Li2Al2SSe3 in C2 by r2SCAN+rVV10+SOC -> heat of formation -1.32 eV per atom
In5P3Sb2 in R3m by PET-OMAD-S (machine-learned potential) -> modulus of rigidity (Hill average) 23.22 GPa, isotropic Young's modulus in the Voigt–Reuss–Hill (VRH) scheme 60.78 GPa, C11 85.75 GPa, C12 36.53 GPa, C13 33.17 GPa, C33 99.43 GPa
Rh₄Ni in No. 87 by PBEsol+DMFT -> max. long-lived d moment (PM state) 0.235 Bohr magnetons, largest instantaneous d-shell magnetic moment 1.310 Bohr magnetons, effective mass enhancement 1.400
baddeleyite-type LuOF by DFT (r2SCAN) (remark: without LO-TO splitting) -> highest phonon wavenumber at q = 0 (without LO–TO splitting) 638 1/cm
Y6Al2N in Fm-3m by DFT (PBEsol) -> atomic volume 23.7 Å3/atom
Au₄Si in No. 121 by hybrid DFT (HSE06) -> atomic volume 18.0 Å3/atom
ordered In₀.₅Al₀.₅N in No. 8 by r2SCANh -> theoretical direct gap Eg,dir 2.272 eV; vs experimental value: In0.5Al0.5N (alloy, wurtzite, P63mc): optical gap 2.56 eV (film, sputtered on sapphire, degenerate n-type 10^20-10^21 cm-3, Burstein-Moss shifted)
Mg₃Au₄Al in No. 123 by DFT (PBEsol) -> intrinsic resistivity at 300 K 8.8 micro-ohm cm
TaAgPtNi in No. 119 by DFT-LDA (remark: doubtful: it includes the strain energy of another functional's geometry) -> heat of formation -0.18 eV per atom
half-Heusler HfRhBi by sX-LDA -> theoretical E_gap 0.57 eV
MnTe in No. 36, +2.4% biaxial strain in the (100) plane, other dimensions held by SevenNet-0+D3(BJ) (machine-learned potential) -> maximum phonon frequency at Γ (simulation cell) 164.0 1/cm
rhombohedral Bi in R-3m, +1.5% uniaxial strain along [1-100] by DFT-LDA -> theoretical E_gap 0.00 eV; vs experimental value: unstrained Bi (R-3m): smallest direct gap 0.01 eV (semimetal, gap at L point, approximate)
RbO₃Cl in No. 11, on the lattice of KO3Cl by hybrid DFT (HSE06) -> theoretical direct gap Eg,dir 7.479 eV
Cu2O in Pn-3m, at 8 GPa by DFT (PBEsol) -> min. optical phonon freq. at Γ (imag. as negative) 61.01 1/cm
Sr₂Fe₂OS₂H₂ in No. 139 by r2SCAN+rVV10 -> electronic DOS in a window of about ±0.2 eV centered on the Fermi energy 0.250 states/eV per atom, spin polarisation near the Fermi level -99.35 %, highest spin moment of any atom 3.423 Bohr magnetons
Li₂AlIrO₄ in No. 10 by PET-OMat-S (machine-learned potential) (remark: without LO-TO splitting) -> highest phonon wavenumber at q = 0 (without LO–TO splitting) 598 1/cm
ordered MnS₀.₄Te₀.₆ in No. 160 by DFT (r2SCAN) (remark: not the ground state) -> highest spin moment of any atom 4.595 Bohr magnetons
Zr₄N₂SbS in No. 187 by DFT (PBEsol) -> C44 126.0 GPa, Poisson's ratio (Voigt–Reuss–Hill average) 0.287, longitudinal wave velocity of the polycrystalline aggregate 6.295 km/s, aggregate shear-wave velocity VS 3.441 km/s, θD from elastic constants 456.0 K
Cd₂SnPbPBi₃ in No. 1, on the lattice of Cd2SnPbPSb3 by DFT (r2SCAN) (remark: doubtful: the cells may differ in a second way, such as a distortion that only some of them made, so their differences needn't come from the stated change) -> electronic DOS in a window of about ±0.2 eV centered on the Fermi energy 0.062 states/eV per atom
LiInTe₂ in No. 164, -1.5% uniaxial strain along [11-20] by DFT-LDA (remark: without LO-TO splitting) -> highest phonon wavenumber at q = 0 (without LO–TO splitting) 259 1/cm
PtCoO₂ in No. 166 by DFT (PBEsol) -> atomic volume 10.1 Å3/atom
YIn2GaN4 in P3m1 by LAK -> atomic volume 15.7 Å3/atom
Ti2ZnSn in P4/mmm by hybrid DFT (HSE06) -> atomic volume 17.1 Å3/atom
YCuSn in No. 186, on the lattice of ZrCuSn by DFT (PBEsol) -> theoretical E_gap 0.00 eV